## [111] asymmetric tilt GB, 8.9°, (0 1 -1)/(1 5 -6), in fcc Ir
RPBE results
remark: not checked against measurements
grain boundary energy: 1.29 J/m²

## reaction C2H6* → 2 CH3* on Si-terminated C54-TiSi2(111)
optB88-vdW//rev-vdW-DF2 results
remark: not checked against measurements
reaction energy (each species adsorbed separately): 0.16 eV

## pristine Mo(110), Cl atom (bonded to B, and to Mo of the surface; one of 3 alike) of intact adsorbed BCl3, adsorbate coverage of 0.89 per nm²
RPBE ΔSCF on r²SCAN+rVV10 geometries results
remark: its lab check passed, but had no case like this; at best metastable, as a reacted form is lower
core-level Cl 2p3/2 binding energy (from the Fermi level, calibrated to one measured line): 199.74 eV

## Si(111), with one H on each top Si atom, etch step (*Si)SiI3 + I(g) → *Si• + SiI4(g) (I• breaking the last Si-Si back bond), 1.15 nm² cell
RPBE//r²SCAN+rVV10 results
remark: r2SCAN+rVV10 missed its lab check on barriers; a lower path may exist; its electronic state is in doubt; semilocal DFT tends to lower or remove radicals' barriers; without the halogen atom's spin-orbit coupling
transition-state energy (relative to the separated reactants): 0.86 eV